DFT results

Formula & System & Theory & Remark & Vertical transition level for charge -4 to -3 above the VBM of 4H-SiC [eV] & Reorganization energy in the final charge state, q = -4 → -3 [eV] & ΔQ between the relaxed geometries of charge states -3 and -4 [amu^½ Å] \\
\hline
a Si vacancy near the interface of SiO2 on 4H-SiC(11-20) & 0.7 Å into the 4H-SiC from interface 1, at a site bonded to 3 C + 1 O & HSE06 & one site in one model; one charge is only metastable; not converged with the cell's size; this method missed its lab check; includes rebonding & 3.53 & 0.71 & 4.1 \\